Computed values

crystal & symmetry & system & functional & result & observed \\
\hline
tetragonal AgK5O2Po & P4/mmm & - & HSE06 & calculated E_gap 2.39 eV & - \\
orthorhombic Co2Mn3Ni7 & Pmmm & -2.25% uniaxial strain along [100] & PBEsol & magnetization M 1.12 Bohr magnetons per atom & - \\
Pb2NiO3F & P4/nmm & - & r2SCAN+rVV10 & N(E) within ~0.4 eV of E_F 0.234 states/eV per atom; degree of spin polarisation around E_F 51.78 %; maximum local spin moment 1.063 μ_B & - \\
monoclinic CoFe3Mn2 & C2/m & - & r2SCAN & N(E) within ~0.2 eV of E_F 1.188 states/eV per atom; degree of spin polarisation around E_F -5.73 %; maximum local spin moment 2.837 μ_B & - \\
Mn3N & P6322 & -1.6% biaxial strain in the (10-10) plane & PBEsol+DMFT & largest long-lived d-shell local moment in the paramagnetic state 3.030 μ_B; largest instantaneous d-electron local moment 3.350 μ_B & - \\
rhombohedral Ag2AlPdSc4 & R-3m & - & r2SCAN & mass density 5.684 g cm⁻³; mean nearest-neighbor separation 2.860 Å; cell length a 4.785 Å; lattice constant c 23.38 Å; mean bond length between the Pd site and its 8 nearest neighbours 2.878 Å & - \\
RbICl2 & P63/mmc & - & SOGGA11 & atomic volume 57.2 Å^3/atom & - \\
Mn5PtPdNi3 & Amm2 & - & PBEsol & N(E) within ~0.2 eV of E_F 0.595 states/eV per atom; degree of spin polarisation around E_F -35.03 %; maximum local spin moment 3.709 μ_B & - \\
orthorhombic AlIn3Mo2Sc & Cmmm & Cmmm order with 50% unlike pairs & PBEsol & N(E) within ~0.4 eV of E_F 0.567 states/eV per atom; Hill shear modulus 63.16 GPa; aggregate Young's modulus Y (VRH) 162.7 GPa; largest normal-mode wavenumber at the simulation cell's Brillouin-zone center 311.5 1/cm; E − E(Fmm2 ordering) -0.794 meV/atom; Poisson's ratio (Voigt–Reuss–Hill average) 0.288 & - \\
cubic Kr & Im-3m & - & HSEsol & calculated E_gap 8.62 eV & Kr (solid, Fm-3m): band gap = 11.7 eV (20 K, optical absorption) \\
orthorhombic Au7Pt3 & Amm2 & - & r2SCAN & N(E) within ~0.2 eV of E_F 0.437 states/eV per atom & - \\
monoclinic La2Ni2O5 & C2/c & at 6 GPa & HSE06 & maximum local spin moment 1.678 μ_B & - \\
trigonal S2Se2Te2Zr3 & P-3m1 & P-3m1 order with 0% unlike pairs & TM & N(E) within ~0.4 eV of E_F 0.260 states/eV per atom & - \\
tetragonal AuBr2CsI & I4/mmm & - & GAM & formation energy from the elements -0.92 eV per atom & - \\
orthorhombic HfInZr6 & Amm2 & -1.6% uniaxial strain along [001] & r2SCAN & cell length a 9.026 Å; unit-cell edge length b 6.402 Å; lattice constant c 18.89 Å; mass density 7.674 g cm⁻³; mean nearest-neighbor separation 3.122 Å; shortest Zr–X distance (X in the first shell) 3.064 Å & - \\
hexagonal AgCuIn2 & P-6m2 & on the lattice of PdCuIn2 & PBEsol & N(E) within ~0.2 eV of E_F 0.298 states/eV per atom; mean Fermi velocity ⟨v_F⟩ 10.05 10⁵ m/s & - \\